Compound, Case, Theory, Remark, ¹¹⁵In nuclear quadrupole coupling constant (C_Q) [MHz], Quadrupolar asymmetry parameter η_Q
amorphous InGaZnO4 cooled from the melt at 3 K/ps, "In atom (bonded to 6 O; 3.66 Å from the defect) at interstitial H (charge -1; as H on metal; nearest metals Zn at 1.8 Å, In at 2.0 Å, Zn at 2.1 Å, Ga at 3.1 Å and Ga at 3.4 Å)", r²SCAN, "such values missed their lab check, which had only other elements; a learned potential made the glass; usually not the lowest form at this charge; includes a lasting rearrangement of the glass", -229, 0.56